Simulation summary

F-terminated Si(100)-(2×1) (one F per dimer atom), etch step (*Si)2(*SiF)Si• + CH3Cl(g) → (*Si)2(*SiF)SiCl + CH3(g) (the dangling bond taking Cl from CH3Cl), supercell cross-section 1.18 nm²
functional: HSE06-D3(BJ)//r2SCAN+rVV10
remark: its k-points omit Γ, so the gap may be too wide
slab LUMO energy vs. vacuum after reaction, with any gas-phase product removed: -5.15 eV

β-Si3N4(0001) with 6.0 OH and 6.0 NH per nm², etch step (*N)2(*NH)SiF + HF(g) + H2O(g) → (*N)2SiF2···*NH2 + H2O(g) (HF adding across the Si-N back bond (to *NH), with H2O as the proton's relay), 1.50 nm² cell
functional: r2SCAN+rVV10
remark: one edge is a state of the slab's back; the surface is metastable, as it has a lower form
slab LUMO energy vs. vacuum after reaction, with any gas-phase product removed: -1.82 eV

Ge(111) with a single hydrogen atom chemisorbed on each first-layer germanium atom, etch step (*Ge)3GeH + HF(g) + HF(g) → (*Ge)3GeF + HF(g) + H2(g) (HF replacing H, with a second HF as the proton's relay), supercell cross-section 1.25 nm²
functional: r2SCAN+rVV10
remark: its k-points omit Γ, so the gap may be too wide
slab LUMO energy vs. vacuum after reaction, with any gas-phase product removed: -3.51 eV

SiO2(101) surface in the α-cristobalite phase with a silanol number of 4.9 OH/nm² (single silanols), etch step (*O)SiF3 + CF4(g) → *OCF3 + SiF4(g) (CF4 breaking the last Si-O back bond; once the site has reacted with 2 HF), supercell cross-section 1.63 nm²
functional: HSE06-D3(BJ)//r2SCAN+rVV10
slab LUMO energy vs. vacuum after reaction, with any gas-phase product removed: -1.33 eV